Simulation summary

We ran r2SCAN, from the optical spectrum on LaSe2 [P4/nmm] and found that its ħω_p (Drude) is 5.03 eV.
We ran DFT (r2SCAN) on CuAu-ordered Ga2AsP [P-4m2] and found that its bulk modulus B$_0$ is 80 GPa.